Computed values

GaAs (space group F-43m), B on Ga's site at the Ga core of the 90° Shockley partial, Burgers vector 1/6⟨112⟩, line along ⟨110⟩, glide plane (111), core structure: glide set, with the double-period reconstruction, one defect per 16.0 Å of line by HSE06 on r2SCAN geometries (remark: the same calculation in r2SCAN missed its lab check in Si) -> segregation energy to the dislocation for charge state 0, sign chosen so that positive means attraction 0.48 eV
GaSb (space group #216), interstitial copper at the 30° Shockley partial with an antimony core, Burgers vector 1/6⟨112⟩, line along ⟨110⟩, glide plane (111), core structure: glide set, with its core atoms paired along the line, one defect per 17.3 Å of line by HSE06 on r2SCAN geometries (remark: the same calculation in r2SCAN missed its lab check in Si; includes the potential of a charged line, which depends on the cell; an electronic state is unsure) -> defect–dislocation interaction energy at E_F = E_g/2 above the VBM, attraction counted as positive, charge -1 at the core and +1 in bulk 0.84 eV
SiC (space group P63mc), interstitial Li at the C core of the basal 90° Shockley partial, 4H polytype, Burgers vector 1/3⟨1-100⟩, line along ⟨11-20⟩, glide plane (0001), core structure: glide set, with the double-period reconstruction, one defect per 12.3 Å of line by DFT-r2SCAN (remark: this method missed its lab check in Si) -> segregation energy to the dislocation for charge state +1, sign chosen so that positive means attraction 0.87 eV
Si (space group Fd-3m), interstitial Ar at the perfect screw dislocation, Burgers vector 1/2⟨110⟩, line along ⟨110⟩, core structure: glide set, reconstructed with a double period, one defect per 15.4 Å of line by dielectric-dependent r2SCAN hybrid on r2SCAN geometries (remark: the same calculation in r2SCAN missed its lab check; the core shifts or is rebuilt, so it depends on the defects' spacing) -> segregation energy to the dislocation for charge state 0, sign chosen so that positive means attraction 5.50 eV